Calculated properties

According to PET-OMAD-S+D3(BJ) (machine-learned potential), Ba$_2$HfZrO$_6$ in Fm$\bar{3}$m, No. 225 (ε = +3% along [110], all other strain components zero) has an energy relative to the unstrained cell of 11.18 meV/atom and a uniaxial stress, positive in tension of 8.148 GPa.

At the GGA-PBE level, CsCl-type FeAl ((001) in-plane biaxial strain of -1.2%) shows a density of 5.860 g/cm³, a mean distance to the nearest neighbour of 2.480 Å, a shortest distance from Al to its first shell of neighbours of 2.480 Å, a longest distance from Al to its first shell of neighbours of 2.480 Å and a strain normal to the (001) plane of 1.305 %. When unstrained FeAl (Pm-3m) is measured, the density is 5.56 g/cm³.

According to MACE-MPA-0 (machine-learned potential), LaYTe$_3$ in P3m1, No. 156 has a bulk modulus of 40 GPa.

According to rev-vdW-DF2, WMoO$_4$ in Cm, No. 8 has a volume of 11 Å³/atom.

At the GGA-PBEsol level, ordered Ba₀.₅Sr₀.₅HfO₃ in No. 123 (+2.4% uniaxial strain along [110]) shows a calculated smallest direct gap of 3.754 eV.

At the EAM (force field) level, Co$_3$Fe in P$\bar{3}$m1, No. 164 shows an elastic constant C44 of 48.01 GPa, a Poisson's ratio (Hill average) of 0.358, a longitudinal speed of sound in a polycrystal of 5.214 km/s, a transverse speed of sound in a polycrystal of 2.450 km/s and an elastic Debye temperature of 367.0 K.

At the GGA-PBEsol level, ScGaN$_2$ in P4/mmm, No. 123 shows a lowest optical phonon at the zone centre (negative if imaginary) of 103.5 cm⁻¹.

At the GGA-PBE level, rutile TiO2 in P42/mnm shows an energy relative to the P3121 structure of -22.50 meV/atom.